Calculated properties

We ran v2-sregTM on Ca2MgNi4Al3 in P-4m2 (+1.6% uniaxial strain parallel to [001]) (remark: doubtful) and found that its D(E) averaged from about 0.2 eV below to about 0.2 eV above EF is 0.616 states/eV per atom. When CoNi2Pd in P4/mmm is calculated with TASK, the D(E) averaged from about 0.2 eV below to about 0.2 eV above EF is 0.897 states/eV per atom, the ⟨vF⟩ is 3.730 10⁵ m/s, the spin polarization near the Fermi level is -68.73 % and the largest local magnetic moment (spin contribution) is 2.036 Bohr magnetons.